First-principles data

formula	space group	case	theory	E_vac − E_F [eV]
V₃MoN₄	P6₃/mmc	(10-10) facet	r2SCAN	4.85
Rb₂KAg₉Au₆	P6/mmm	(10-12) facet	r2SCAN	3.52
ScZn₃	Pm-3m	(221) facet	r2SCAN	3.79
InAs2Se6	C2/c	(130) surface	r²SCAN+rVV10	5.42